Within optB88-vdW, ZnSn3O4 (P4mm, #99) is found to have a formation energy per atom of -1.40 eV per atom.
WC-type niobium(III) nitride was studied in r2SCAN, where its formation energy per atom equals -1.33 eV per atom. When NbN (phase not stated) is measured, the formation enthalpy is -236.4 kJ/mol (298.15 K).
Within PBE, AgCuO (Cmme, #67) is found to have a formation energy per atom of -0.29 eV per atom.
YPbPTe (P4/mmm, #123) was studied in vdW-DF-cx, where its formation energy per atom equals -0.78 eV per atom.
Within PBEsol, InGaAl4N6 (Cm, #8) is found to have a formation energy per atom of -1.08 eV per atom.
AlB2N3 (P-6m2, #187) was studied in PBEsol+D3 (remark: doubtful: it includes the strain energy of another functional's geometry), where its formation energy per atom equals -0.54 eV per atom.
PdSnSb2 (R3m) was studied in LDA, where its formation energy per atom equals -0.01 eV per atom.
NiPdSi2 (Pmn21) was studied in PBE, where its formation energy per atom equals -0.47 eV per atom.
Al3PAs2 (P3m1) was studied in MACE-MPA-0 (machine-learned potential), where its formation energy per atom equals -0.53 eV per atom.
Within SCAN, Si2C (P3m1) (remark: doubtful: it includes the strain energy of another functional's geometry) is found to have a formation energy per atom of 0.13 eV per atom.
β-quartz germanium(IV) oxide was studied in RPBE, where its formation energy per atom equals -1.25 eV per atom. In experiments on GeO2 (phase not stated), the formation enthalpy is -580 kJ/mol (298 K).
Ti2HgCd (Fm-3m, #225) was studied in revTPSS (remark: doubtful: it includes the strain energy of another functional's geometry), where its formation energy per atom equals -0.01 eV per atom.
Sc3In3AlN7 (Cm, #8) was studied in PBE (remark: doubtful: it includes the strain energy of another functional's geometry), where its formation energy per atom equals -0.96 eV per atom.
AlB6N7 (Fmm2, #42) was studied in r2SCAN+D3(BJ), where its formation energy per atom equals -1.29 eV per atom.
Within PET-OMAD-S (machine-learned potential), Ga4InP3As2 (Cm, #8) is found to have a formation energy per atom of -0.32 eV per atom.
Cs4ZnPAs (R3m, #160) was studied in r2SCAN, where its formation energy per atom equals -0.55 eV per atom.
YScO3 (Pm-3m) was studied in PBEsol (remark: doubtful: it includes the strain energy of another functional's geometry), where its formation energy per atom equals -3.15 eV per atom.
Within PET-OMat-S (machine-learned potential), CuHfTiSb3 (Pmm2) is found to have a formation energy per atom of -0.30 eV per atom.
Within SevenNet-l3i5 (machine-learned potential), IrCo2NiGe2 (P-4m2, #115) is found to have a formation energy per atom of -0.12 eV per atom.
GeZnO2 (P3m1, #156) was studied in r2SCAN, where its formation energy per atom equals -1.11 eV per atom.
Within r2SCAN, CdNiO2 (R-3m, #166) (remark: doubtful: it includes the strain energy of another functional's geometry) is found to have a formation energy per atom of -1.15 eV per atom.
CdZnSiO4 (Imma, #74) was studied in PBE (remark: doubtful: it includes the strain energy of another functional's geometry), where its formation energy per atom equals -1.75 eV per atom.
Within SevenNet-0 (machine-learned potential), Sr2TiSnO6 (P4/mmm, #123) is found to have a formation energy per atom of -2.70 eV per atom.
Within PBEsol, Zr2W3N5 (R-3m, #166) is found to have a formation energy per atom of -0.74 eV per atom.
GaBNP (P3m1) was studied in PBEsol, where its formation energy per atom equals -0.48 eV per atom.
Within MACE-MPA-0 (machine-learned potential), NbReS3Te (P3m1) (remark: doubtful: it includes the strain energy of another functional's geometry) is found to have a formation energy per atom of -0.51 eV per atom.
Within r2SCAN, Th3Cd5 (Cmcm, #63) is found to have a formation energy per atom of -0.13 eV per atom.
CdInAlO4 (R3m, #160) was studied in revPBE+D3 (remark: doubtful: it includes the strain energy of another functional's geometry), where its formation energy per atom equals -1.86 eV per atom.
Within SevenNet-0 (machine-learned potential), WCr2B3 (Amm2) is found to have a formation energy per atom of -0.56 eV per atom.
Within PET-MAD-S 1.6 (machine-learned potential), Al4Br7 (R-3m, #166) is found to have a formation energy per atom of -0.86 eV per atom.
Ti2Pt2SSe7 (P3m1, #156) was studied in PBE+D3(BJ), where its formation energy per atom equals -0.75 eV per atom.
Within PET-OMat-S (machine-learned potential), a two-dimensional (2D) nanosheet of SnMoSe2Te2 is found to have a formation energy per atom of -0.15 eV per atom.